Computed values

Q: What does r2SCAN give for Ir3TaZr2 [No. 71]?
A: The elastic constant C44 is 121 GPa, the elastic constant C55 is 59.4 GPa and the elastic constant C66 is 107 GPa.

Q: What does r2SCAN give for Pt2SbY5 [No. 140]?
A: The elastic constant C11 is 106 GPa, the elastic constant C12 is 55.3 GPa, the elastic constant C13 is 65.4 GPa, the elastic constant C33 is 81.9 GPa, the elastic constant C44 is 40.3 GPa and the elastic constant C66 is 31.0 GPa.

Q: What does r²SCAN+rVV10 give for C12H9CdN3O4 [P-1]?
A: The elastic constant C11 is 26.8 GPa, the elastic constant C12 is 12.9 GPa, the elastic constant C13 is 10.4 GPa, the elastic constant C22 is 37.0 GPa, the elastic constant C23 is 14.6 GPa and the elastic constant C33 is 32.5 GPa.

Task: estimate the r2SCAN result for In6LaY5 [No. 71].
Answer: elastic constant C44 46.6 GPa, elastic constant C55 4.8 GPa and elastic constant C66 46.8 GPa

Q: What does r2SCAN give for ScPtAlSi [C2/m]?
A: The elastic constant C46 is 9.6 GPa.

Q: What does r²SCAN+rVV10 give for C10H8Cl3N3OS [No. 2]?
A: The elastic constant C24 is -0.1 GPa, the elastic constant C25 is -1.3 GPa, the elastic constant C26 is 1.2 GPa, the elastic constant C34 is 3.8 GPa, the elastic constant C35 is 6.3 GPa and the elastic constant C36 is -1.7 GPa.

Task: estimate the r2SCAN result for Mg2Pd2Al3 [C2/m].
Answer: elastic constant C11 141 GPa, elastic constant C12 54.7 GPa, elastic constant C13 48.1 GPa, elastic constant C22 177 GPa, elastic constant C23 77.5 GPa and elastic constant C33 180 GPa

Task: estimate the r2SCAN result for Ba3O6Rh [No. 12].
Answer: elastic constant C11 157 GPa, elastic constant C12 55.3 GPa, elastic constant C13 78.8 GPa, elastic constant C22 137 GPa, elastic constant C23 84.7 GPa and elastic constant C33 123 GPa

Task: estimate the r2SCAN result for Ba2N8Si5 [No. 31].
Answer: elastic constant C44 113 GPa, elastic constant C55 105 GPa and elastic constant C66 91.6 GPa

Task: estimate the r2SCAN result for B8MgTa3 [No. 191].
Answer: elastic constant C11 611 GPa, elastic constant C12 79.1 GPa, elastic constant C13 120 GPa, elastic constant C33 414 GPa and elastic constant C44 168 GPa

Q: What does r²SCAN+U+rVV10 give for CoMn2O6 [No. 12]?
A: The elastic constant C11 is 110 GPa, the elastic constant C12 is 51.6 GPa, the elastic constant C13 is 99.7 GPa, the elastic constant C22 is 366 GPa, the elastic constant C23 is 47.7 GPa and the elastic constant C33 is 141 GPa.

Task: estimate the r2SCAN result for Ca2Ge3InPt2 [No. 8].
Answer: elastic constant C46 1.0 GPa